| crystal | case | method | remark | net Mo growth per cycle (100 °C) [atoms/nm²] |
|---|---|---|---|---|
| Mo deposition on an Mo(110) substrate by thermal ALD with sequential exposures to MoOCl3 and then CH3OH | doses: 10 Pa for 2 s then 100 Pa for 10 s, with 5 s purges | a mean-field microkinetic model on optB88-vdW//rev-vdW-DF2 (worse than guessing on published processes) | this model missed its lab check; saturation is unsure, as dense layers rebuild the surface; no growth of Mo; that may be false, as this functional puts deposition too far uphill; the outcome rests on a by-product's vapour pressure, which is very unsure | 0.00 |